Computed values

We ran DFT-r2SCAN on a Zn atom (bonded to 4 O; 3.96 Å from the defect) at an O vacancy holding two H (charge 0; as two H on metals; the missing O was bonded to 2 Ga and 1 Zn; nearest metals Ga at 1.7 Å, Ga at 1.9 Å, Zn at 3.4 Å, In at 3.9 Å and Ga at 4.1 Å) in InGaZnO$_{4}$ (amorphous, low density, 5.24 g/cm³) (remark: such values missed their lab check; a learned potential made the glass) and found that its zinc-67 quadrupolar coupling C_Q is 26.4 MHz and its electric field gradient asymmetry parameter is 0.71. We ran HSE06 on r²SCAN geometries on a Zn atom (bonded to 5 O at 1.98 to 2.45 Å) in amorphous phase of In-Ga-Zn-O with 5:1:6 cation stoichiometry (quenched structure 4, no defects) (remark: such values missed their lab check; a learned potential made the glass; the sign means little, as η is near 1) and found that its zinc-67 quadrupolar coupling C_Q is -23.2 MHz.